First-principles data

Crystal	Space group	Case	Theory	Remark	Result
VTeSe4	No. 2	2D sheet, 2 layers thick	r2SCAN+rVV10	-	density of states within about 0.2 eV of the Fermi level 0.332 states/eV per atom
Au-Al compound AuAl	No. 193	(0001) surface plane, d_slab = 4.8 Å	DFT-r2SCAN	doubtful	density of states within about 0.2 eV of the Fermi level 0.341 states/eV per atom
Sc5HfN6 (scandium hafnium nitride)	No. 12	(010) surface plane, d_slab = 14.2 Å	HSE03	-	density of states within about 0.2 eV of the Fermi level 0.173 states/eV per atom
Y-Ni-Ga compound YNi2Ga	No. 194	(11-20) surface plane, d_slab = 10.2 Å	DFT (LDA)	-	density of states within about 0.2 eV of the Fermi level 0.655 states/eV per atom
Hf2Au3Cu	-	(110) film, about 7 Å thick, with Hg for the outermost Au	DFT-PBEsol	-	density of states within about 0.2 eV of the Fermi level 0.708 states/eV per atom
La2Cu2Ga	P4/mbm	(101) surface, 3.5 Å film	WC	-	density of states within about 0.2 eV of the Fermi level 0.922 states/eV per atom
Zr2NiP2 (zirconium nickel phosphide)	No. 194	(11-20) surface plane, d_slab = 3.7 Å	DFT-r2SCAN	-	density of states within about 0.2 eV of the Fermi level 0.784 states/eV per atom
Sr-Mg-Pd-Ga compound SrMgPd2Ga	No. 119	(100) surface plane, d_slab = 4.2 Å	mBEEF	doubtful	density of states within about 0.2 eV of the Fermi level 0.448 states/eV per atom
Ca-Mg-La compound CaMgLa2	No. 123	(110) surface plane, d_slab = 14.1 Å	DFT (LDA)	-	density of states within about 0.2 eV of the Fermi level 1.218 states/eV per atom
Sr2BiF2 (strontium bismuth fluoride)	-	(101) thin film, thickness ≈ 8 Å, indices referred to the ordered cell	DFT (LDA)	-	density of states within about 0.2 eV of the Fermi level 0.268 states/eV per atom
MgAg3Ga3	R-3m	(11-20) surface, 8.3 Å film	DFT-HSE06	doubtful	density of states within about 0.2 eV of the Fermi level 0.273 states/eV per atom
Ru-Rh-Ni-Al compound Ru2Rh2NiAl5	-	(110) thin film, thickness ≈ 8 Å, Ir substituted for the outermost Ru	DFT-r2SCAN	-	density of states within about 0.2 eV of the Fermi level 0.387 states/eV per atom
HfTaN2 (hafnium tantalum nitride)	No. 164	(10-10) surface plane, d_slab = 10.3 Å	DFT-PBEsol	-	density of states within about 0.2 eV of the Fermi level 0.122 states/eV per atom
Ti5GaSb2 (titanium gallium antimonide)	No. 140	(101) surface plane, d_slab = 11.5 Å	DFT-PBEsol	-	density of states within about 0.2 eV of the Fermi level 1.130 states/eV per atom
RuCeAsO	No. 129	-	r2SCAN+SOC	-	density of states within about 0.2 eV of the Fermi level 0.718 states/eV per atom; largest spin moment on one atom 0.662 μB; largest orbital moment on one atom, in size 0.231 μB
HfCrN (hafnium chromium nitride)	No. 129	-	DFT (LDA)	-	density of states within about 0.2 eV of the Fermi level 0.527 states/eV per atom
Pd5Cu4	I4/mmm	(101) surface, 10.1 Å film	DFT-PBEsol	-	density of states within about 0.2 eV of the Fermi level 1.006 states/eV per atom
Ta-W compound Ta4W5	No. 164	-	SOGGA	-	density of states within about 0.2 eV of the Fermi level 0.663 states/eV per atom
Hf-Cu compound HfCu2	No. 139	(110) surface plane, d_slab = 6.9 Å	DFT-PBEsol	-	density of states within about 0.2 eV of the Fermi level 0.536 states/eV per atom
Y2IrSi2 (yttrium iridium silicide)	No. 127	(100) surface plane, d_slab = 12.9 Å	DFT-PBEsol	-	density of states within about 0.2 eV of the Fermi level 0.635 states/eV per atom
LaYAgCu	P4mm	-	DFT-HSE06	-	density of states within about 0.2 eV of the Fermi level 0.623 states/eV per atom
Hf-Nb-Ag compound HfNbAg	No. 129	-	DFT-HSE06	-	density of states within about 0.2 eV of the Fermi level 0.635 states/eV per atom
Ni6Zn2N (nickel zinc nitride)	No. 225	(111) surface plane, d_slab = 8.3 Å	DFT-HSE06	-	density of states within about 0.2 eV of the Fermi level 0.340 states/eV per atom
Pt-Ni-Cu compound Pt2NiCu3	-	(001) thin film, about 11 Å thick, orientation given in the ordered crystal's axes, with cobalt in place of the outermost copper	DFT-HSE06	doubtful	density of states within about 0.2 eV of the Fermi level 0.321 states/eV per atom; spin polarisation near the Fermi level -26.59 %
V3AsN (110)	No. 63	d_slab = 8.8 Å	DFT-r2SCAN	-	density of states within about 0.2 eV of the Fermi level 0.777 states/eV per atom
Nb6NiCu	I4/mmm	(100) surface, 9.3 Å film	DFT-HSE06	-	density of states within about 0.2 eV of the Fermi level 0.736 states/eV per atom
WNbGe2Si2 (100)	No. 12	d_slab = 12.2 Å	DFT-PBEsol	-	density of states within about 0.2 eV of the Fermi level 0.570 states/eV per atom
MgZrAg	P4/nmm	-	HSE12	-	density of states within about 0.2 eV of the Fermi level 0.246 states/eV per atom
Ag2CuSnSe4 (silver copper tin selenide)	No. 121	-	DFT-PBEsol	-	density of states within about 0.2 eV of the Fermi level 0.506 states/eV per atom; shear modulus (Hill average) 14.42 GPa; Young's modulus (Hill average) 40.10 GPa; elastic constant C11 68.48 GPa; elastic constant C12 53.23 GPa; elastic constant C13 57.36 GPa
Hf2MoPtSi2	Pmn21	(110) surface, 9.7 Å film	r2SCAN+rVV10	-	density of states within about 0.2 eV of the Fermi level 0.693 states/eV per atom
DyNi2Si2 (dysprosium nickel silicide)	No. 139	-	PBEsol+U	-	density of states within about 0.2 eV of the Fermi level 0.611 states/eV per atom; spin polarisation near the Fermi level -4.55 %; largest spin moment on one atom 4.986 μB
Au-Ag-In compound AuAgIn	No. 107	(110) surface plane, d_slab = 6.7 Å	HISS	doubtful	density of states within about 0.2 eV of the Fermi level 0.334 states/eV per atom